First-principles data

Q: What does RPBE//r2SCAN+rVV10 give for the reaction Ru(EtCp)2 → Ru(EtCp)* + EtCp* (Ru(EtCp)2 = bis(ethylcyclopentadienyl)ruthenium) on clean (111) facet of Cu (in-plane cell area 0.88 nm²) (remark: not checked against measurements)?
A: The adsorbed-product state energy with respect to the isolated reactants is 2.35 eV.

Task: estimate the r2SCAN+rVV10 result for the reaction Si2H6 → SiH2(SiH3)* + H* on bare Si0.5Ge0.5(100), with buckled dimers (p(2×2)) (1.22 nm² cell) (remark: not checked against measurements; one random arrangement of the alloy).
Answer: adsorbed-product state energy with respect to the isolated reactants -1.91 eV

Q: What does RPBE//rev-vdW-DF2 give for Rh(C2H5)F5* + H* -> RhF5* + C2H6* on Rh (111) (remark: this method puts whole depositions too far uphill)?
A: The reaction energy for separately adsorbed reactants and products is -0.21 eV.

Task: estimate the r2SCAN+rVV10//rev-vdW-DF2 result for CH3OH* + O* -> CH3O* + OH* on Ru (0001) (remark: not checked against measurements).
Answer: reaction energy for separately adsorbed reactants and products 0.04 eV

Task: estimate the RPBE//rev-vdW-DF2 result for HCOO(ads) → CO2(ads) + H(ads) on the Mo(111) surface (remark: not checked against measurements).
Answer: reaction energy for separately adsorbed reactants and products -0.36 eV

Task: estimate the rev-vdW-DF2//r2SCAN+rVV10 result for the etch step (*Si)2Si(OH)2 + OH(g) → (*Si)Si(OH)3 + *Si• (OH• breaking the Si-Si back bond; once the site has reacted with 1 H2O) on Si(100) 2×1 with both atoms of every dimer bearing one H (1.18 nm² slab cell) (remark: not checked against measurements).
Answer: reaction energy referenced to the separated reactants -2.60 eV and reaction energy from the separated reactants to the product, at the best site found -2.98 eV

Q: What does rev-vdW-DF2 give for the dissociation of MoO(HCl)NCl3* into MoONCl3* and HCl* on Mo/N-terminated β-Mo2N(001) (remark: this method puts whole depositions too far uphill)?
A: The reaction energy for separately adsorbed reactants and products is -0.14 eV.

Task: estimate the optB88-vdW//rev-vdW-DF2 result for Al(C2H5)3Cl(a) → Al(C2H5)3(a) + Cl(a) on the Al-terminated (001) face of θ-CuAl2 (remark: this method puts whole depositions too far uphill).
Answer: reaction energy for separately adsorbed reactants and products -0.03 eV

Task: estimate the r2SCAN+rVV10//rev-vdW-DF2 result for the reaction Ir(C2H4)2* → Ir(C2H4)* + C2H4* on Ir(211) (remark: this method puts whole depositions too far uphill).
Answer: reaction energy for separately adsorbed reactants and products -0.77 eV

Q: What does rev-vdW-DF2 give for the reaction Ti(CH3)Cl3* + Si* → Ti(CH3)Cl2* + SiCl* on Si-terminated C49-TiSi2(021) (axes a < c < b) (remark: this method puts whole depositions too far uphill; the surface itself rearranges)?
A: The reaction energy for separately adsorbed reactants and products is -1.29 eV.

Task: estimate the r2SCAN+rVV10//rev-vdW-DF2 result for the surface reaction SiF2I* → SiFI* + F* on the Ni-terminated δ-Ni2Si(100) surface (axes b < a < c) (remark: not checked against measurements; a bond is so stretched that an adsorbate may be little more than its pieces; an adsorbate has partly split).
Answer: reaction energy for separately adsorbed reactants and products 0.64 eV

Q: What does ωB97M-V//r2SCAN+rVV10 give for the reaction Ru(CO)3(tmm·H)* + H2 → RuH(CO)3(tmm·H)* + H* (with that H on an atom that held the fragment, and then RuC7H8O3 leaves to the gas) on amorphous TiO2 with 4.1 OH per nm², carrying the product of O-H* + Ru(tmm)(CO)3 → O-Ru(CO)3(tmm·H)* (1.46 nm² cell) (remark: not checked against measurements; one patch of a glass that a learned potential made)?
A: The adsorbed-product state energy with respect to the isolated reactants is -0.47 eV, the ΔE_rxn (separated reactants → separated products) is 0.47 eV and the product desorption energy is 0.95 eV.

Task: estimate the optB88-vdW//rev-vdW-DF2 result for loss of one Br atom from adsorbed SiBrCl to the surface, forming SiCl* and Br*, on Si-terminated MoSi2(112) in the tetragonal phase (remark: not checked against measurements; the surface itself rearranges).
Answer: reaction energy for separately adsorbed reactants and products -0.20 eV

Task: estimate the ωB97M-V//r2SCAN+rVV10 result for the reaction CCTBA → CO* + C11H10Co2O5* (dissociative adsorption) on α-Al2O3(0001) with no adsorbates (in-plane supercell area 1.37 nm²) (remark: not checked against measurements; its electronic state is in doubt).
Answer: energy of reaction, from isolated reactants to product -0.46 eV and reaction energy at the most stable site found, from separated reactants to product -1.03 eV

Q: What does optB88-vdW//r2SCAN+rVV10 give for the reaction O-H* + HfCl4 → O-HfCl3* + HCl at a full inhibitor layer of butyl(dimethylamino)dimethylsilane (bound by SiMe2(nBu)(NMe2) + H* → SiC6H15* + C2H7N; 2.1 per nm²) on amorphous SiO2 surface bearing 4.1 OH groups per nm² (in-plane cell area 1.45 nm²) (remark: not checked against measurements; one patch of a glass that a learned potential made; the slab has a lower form)?
A: The adsorbed-product state energy with respect to the isolated reactants is -0.24 eV.

Task: estimate the rev-vdW-DF2//r2SCAN+rVV10 result for the ligand transfer Cl* + Al(CH3)3 → CH3* + AlCl(CH3)2, which hands CH3 to a top Ni atom (originally bonded to 5 Cl) on (10-14)-oriented NiCl2 surface (1.44 nm² slab cell) (remark: not checked against measurements; its electronic state is in doubt; the product has a lower form).
Answer: ΔE_rxn (separated reactants → separated products) 0.11 eV

Q: What does HSE06-D3(BJ)//r2SCAN+rVV10 give for the reaction [C5H8O2]H* + RuO4 → [C5H8O2]ORuO2(OH)* at a full inhibitor layer of pivalic acid (bound by tBuCOOH + NH2* → C5H9O2* + NH3; 3.4 per nm²), less one molecule per cell, on amorphous Si3N4 with 4.3 NH2 and 4.3 NH per nm² (1.16 nm² cell) (remark: not checked against measurements; its edge-sharing tetrahedra may be unusually reactive; one patch of a glass that a learned potential made; the slab has a lower form)?
A: The adsorbed-product state energy with respect to the isolated reactants is -2.09 eV.

Task: estimate the RPBE//r2SCAN+rVV10 result for the reaction H(g) + CH3* → CH4(g) (abstraction by a radical) at a surface Si atom at a step's edge on otherwise H-passivated 4H-SiC(000-1) surface with bilayer-high steps (H adsorbed on a neighbouring Si atom, 2.62 nm² slab cell) (remark: not checked against measurements).
Answer: ΔE_rxn from the separated reactants to the separated products -1.58 eV

Q: What does r2SCAN on r2SCAN+rVV10 geometries give for the reaction Si-N + NH3 → Si-NH2 + H-N of one molecule with one Si-N bond in Hf2Si2O5N2 in the amorphous state (for a single 1.78 Å bond selected for its low transition-state energy, attacked Si coordinated by 2 O and 2 N, leaving N by 1 Si and 3 Hf at 98°, 112° and 136° to that bond) (remark: the same calculation in r2SCAN+rVV10 missed its lab check on reaction energies; a learned potential made the glass; other bonds change too; the search is unsure in glasses with a metal)?
A: The reaction energy relative to the gas-phase molecule and the pristine glass (negative = exothermic) is -0.14 eV.

Task: estimate the rev-vdW-DF2 result for the surface reaction SiF* + H* → HF* + Si* on the Si-terminated CoSi2(111) surface (remark: not checked against measurements).
Answer: reaction energy for separately adsorbed reactants and products 1.58 eV

Q: What does rev-vdW-DF2 give for the reaction Ti(N(CH3)2)2(NH)* + H* → Ti(N(CH3)2)(NH)* + HN(CH3)2* on N/Ti-terminated TiN(100) (remark: this method puts whole depositions too far uphill)?
A: The reaction energy for separately adsorbed reactants and products is 0.64 eV.

Q: What does rev-vdW-DF2 give for the reaction CH3C(CH)O* + O* → CH3C(C)O* + OH* on Co(0001) (remark: not checked against measurements)?
A: The reaction energy for separately adsorbed reactants and products is 0.44 eV.

Task: estimate the HSE06-D3(BJ)//r2SCAN+rVV10 result for the reaction [C6H6N]* + MoCl5 → Cl* + [C6H6N]MoCl4 at a full inhibitor layer of aniline (bound by aniline + OH* → C6H6N* + H2O; 4.2 per nm²) on amorphous HfO2 surface bearing 6.7 OH groups per nm² (in-plane cell area 1.19 nm²) (remark: not checked against measurements; one patch of a glass that a learned potential made; the separated products may be too high).
Answer: ΔE_rxn (separated reactants → separated products) -1.04 eV

Q: What does r2SCAN+rVV10 give for the etch step *OH + *OH → *O + H2O(g) (H2O forming from OH and a neighbouring OH; once the site has reacted with 2 HBr) on bare TiO2-terminated tetragonal SrTiO3(001) (1.21 nm² slab cell) (remark: not checked against measurements; other bonds change too; the initial surface may have a lower form)?
A: The ΔE_rxn (separated products, best site found) is 1.55 eV.